First-principles data

Formula; Space group; Case; Theory; Remark; Result
O-deficient site (V_O) with 2 F added, close to the a-HfO2/a-InGaZn4O7 interface; -; 1.8 Å into the a-InGaZn4O7 from interface 1; DFT-HSE06; one site in one model; total spin magnetisation in charge state 0 0.00 μ_B
a-HfO2 with a surface OH coverage of 6.7 per nm²; -; "reaction [C2F3O2]* + HfCp(NMe2)3 → NMe2* + [C2F3O2]Hf(C5H5)(NMe2)2* (HfCp(NMe2)3 = (cyclopentadienyl)tris(dimethylamido)hafnium) at a full inhibitor layer of CF3COOH (bound by CF3COOH + OH* → C2O2F3* + H2O; 4.2 per nm²), A = 1.19 nm² per cell"; optB88-vdW//r2SCAN+rVV10; "not checked against measurements; one patch of a glass that a learned potential made"; reaction energy before product desorption, relative to the separated reactants -0.61 eV
pristine m-WO3(001); -; ordered monolayer of the sulfonic acid C8H18O3S (R-SO3H → RSO3* + H*, R = octyl, H* on a surface anion), areal density 3.69 nm⁻², 2-molecule supercell; rev-vdW-DF2; this kind of calculation missed its lab check; coating thickness t (highest atom of the surface before coating to highest atom of the monolayer, H ignored) 8.3 Å
gas-phase oxidative addition Ir(C2H4)Cp + H2O → IrH(C2H4)Cp(OH); -; -; PW6B95-D3(BJ)//ωB97X-D3(BJ); the same calculation in ωB97M-V missed its lab check on activation energies; activation enthalpy at 298 K relative to the separated reactants on the singlet surface 10.7 kJ mol⁻¹
gas-phase reaction Pd(allyl)2 → Pd(allyl) + allyl; -; -; r2SCAN-D4//PBE0-D3(BJ); not checked against measurements; bond dissociation enthalpy, ΔH_298 295.9 kJ mol⁻¹
CH3NH(ads) → CH3N(ads) + H(ads) on CoAl(110) with mixed Al/Co termination; -; -; RPBE//rev-vdW-DF2; -; barrier height from the adsorbed reactant to the transition state 0.54 eV
Lu3Ni8Al; P63/mmc; r2SCAN structure; HSE06 + Boltzmann transport with a constant mean free path; the same calculation in r2SCAN missed its lab check; "ordinary Hall effect (OHE) coefficient in a weak a-axis magnetic field at 295 K (negative for electrons) 0.213 ×10⁻¹⁰ m³/C; weak-field ordinary Hall constant at 295 K for a c-axis field (positive if hole-like) 7.23 ×10⁻¹⁰ m³/C; direction-averaged ordinary low-field Hall coefficient RH at 295 K (negative for electrons) 2.55 ×10⁻¹⁰ m³/C"
a-InGaZnO4 model prepared by cooling at 270 K/ps; -; "O atom (bonded to 4 Zn; 3.70 Å from the defect) at an O vacancy holding two H (charge +2; as one H on metal and a hydroxyl; the missing O was bonded to 1 In, 1 Ga and 2 Zn; nearest metals Ga at 1.8 Å, Zn at 2.1 Å, In at 2.3 Å, Zn at 2.5 Å and Zn at 3.3 Å)"; DFT-r2SCAN; "not checked against measurements; a learned potential made the glass; without the cell's charged background, about 0.2 eV higher per unit of positive charge; with the core hole its sign may differ"; "initial-state O 1s core-level binding energy shift relative to the O average in the defect-free film -0.07 eV; initial-state chemical shift of the O 1s XPS binding energy from the same atom's defect-free value 0.20 eV"